Within HSE06-D3(BJ)//r2SCAN+rVV10 with a ωB97M-V cluster correction, the reaction O-ZrI3* + H2O → O-ZrI2(OH)* + HI (co-reactant's ligand exchange; following O-H* + ZrI4 → O-ZrI3* + HI; the grafted Zr is bonded to one O and one OH of the surface) on α-cristobalite SiO2(101) with 4.9 single silanols per nm² (1.63 nm² cell) (remark: not checked against measurements; includes a rearrangement of the surface) is found to have an adsorption energy before reaction (negative if bound) of -1.06 eV. Within r2SCAN+rVV10, the reaction GeH3CH3(g) → GeH2CH3* + H* (dissociative adsorption; GeH2CH3 goes to the Ge rest atom and H to the Ge adatom) at an adatom and the nearest rest atom (bare Ge and bare Ge) on adatom-reconstructed clean Ge(111)-2×2 (1.66 nm² cell) (remark: not checked against measurements) is found to have an adsorption energy before reaction (negative if bound) of -0.31 eV and a reaction energy (from the separated reactants to the product) of -1.11 eV.